DFT results

compound & system & theory & remark & result \\
\hline
amorphous indium gallium zinc oxide with an atomic ratio of In:Ga:Zn = 3:1:2 & In atom (neighbours O at 2.06, 2.12, 2.16 and 2.18 Å; H at 1.87 Å; nearest metal Zn at 3.08 Å; 1.87 Å from the defect) at an O vacancy holding one H (charge +1; as H on metal; the missing O was bonded to 3 In; nearest metals In at 2.1 Å, In at 2.2 Å, In at 2.6 Å, Zn at 3.3 Å and Zn at 3.5 Å) & r2SCAN ΔSCF & not checked against measurements; a learned potential made the glass; without the cell's charged background, about 0.2 eV higher per unit of positive charge & In 3d core-level shift (CLS) from the mean In binding energy in the pristine film -0.08 eV \\
amorphous indium gallium oxide with an atomic In:Ga ratio of 1:1 & metal with a share of the trapped electrons at an O vacancy (charge 0) & LAK ΔSCF on r2SCAN geometries & not checked against measurements; a learned potential made the glass; some sites may ionize in a larger cell; some sites aren't minima in HSE06; some sites include a lasting rearrangement of the glass & ΔEB(In 3d) relative to the In average in the defect-free film (mean of 17 sites where the atom is In) -0.34 eV; lowest shift in In 3d core-electron binding energy (ΔCEBE) among 17 indium sites, measured from the indium mean in the defect-free film -0.87 eV; In 3d core-level binding energy shift relative to the In average in the defect-free film (maximum over 17 sites where the atom is In) 0.18 eV; 1-sigma scatter of the In 3d core-electron binding energy shift (ΔCEBE) across 17 sites where the atom concerned is indium 0.27 eV; mean In 3d core-level binding-energy shift over the 12 sites bonded to 4 O (relative to the In mean in the defect-free film) -0.33 eV; mean In 3d core-level binding-energy shift over the 3 sites bonded to 5 O (relative to the In mean in the defect-free film) -0.46 eV \\
amorphous In2O3 (a-In2O3) & In atom (with a share of the trapped electrons; neighbours O at 2.07, 2.13, 2.14 and 2.40 Å; nearest metal In at 2.85 Å; 2.9 Å from the defect) at interstitial H (charge -1; as a hydroxyl; nearest metals In at 2.7 Å, In at 2.8 Å, In at 2.9 Å, In at 3.0 Å and In at 3.1 Å) & HSE06 ΔSCF on r2SCAN geometries & not checked against measurements; a learned potential made the glass; it may ionize in a larger cell; metals trap two of the electrons, and in HSE06 such forms are almost never as stable as charge +1; without the cell's charged background, about 0.2 eV higher per unit of positive charge & In 3d core-level shift (CLS) from the mean In binding energy in the pristine film -0.35 eV \\
amorphous InGaZnO4 & In atom (neighbours O at 2.11, 2.16, 2.17, 2.19 and 2.30 Å; nearest metal Zn at 3.09 Å), defect-free, quenched sample 7 & LAK ΔSCF on r2SCAN geometries & not checked against measurements; a learned potential made the glass & In 3d core-level shift (CLS) from the mean In binding energy in the pristine film 0.61 eV \\